{"formula": "cobalt zinc tin oxide (CoZnSnO4)", "sg": "Imma", "case": "neutral missing Zn atom, 28-atom cell", "xc": "SCAN+rVV10", "remark": "doubtful: the moment doesn't fit the electron count, so bands are partly filled on this k-mesh", "net spin magnetic moment per cell [μB]": 13.67, "largest atomic spin magnetic moment [μB]": 2.877}
{"formula": "Zn3SSeTe", "sg": "Imm2", "case": "P dopant on a Se site, 1 in 5", "xc": "DFT-HSE06", "remark": "doubtful: it includes the strain energy of another functional's geometry", "substitution energy [eV]": 2.30}